Computed values

According to rev-vdW-DF2, Mo(CH2CHCH2)Cp(CO)2 adsorbed on Mo(321) precovered with 1.8 CH2CHCH2 per nm² (simulation cell of 1.67 nm² in the surface plane) (remark: this method missed its lab check on clean surfaces; the layer rearranges into a higher form than its reference, and a lower one may exist; an adsorbate's ring lies on the surface, and has nearly left its metal; an adsorbed state may be short-lived; the search may have missed a lower arrangement of the layer) has a change in adsorption energy from the clean surface (positive if weaker) of 0.47 eV. At the r²SCAN+rVV10//rev-vdW-DF2 level, Ru(cod)(CO)3 adsorbed on Ru(0001) precovered with 1.3 cod per nm² (1.59 nm² cell, cod: 1,5-cyclooctadiene) (remark: the same calculation in rev-vdW-DF2 missed its lab check on clean surfaces; an adsorbed state may be short-lived; a ligand is bound by another atom than usual) shows a change in adsorption energy from the clean surface (positive if weaker) of 0.02 eV. According to optB88-vdW//rev-vdW-DF2, BH₃ adsorbed on a Rh(111) slab already carrying 2.5 Me-amd per nm² (1.57 nm² cell, Me-amd: N,N'-dimethylacetamidinate) (remark: the same calculation in rev-vdW-DF2 missed its lab check on clean surfaces; the clean surface's cell may differ in width) has a change in adsorption energy from the clean surface (positive if weaker) of -0.02 eV.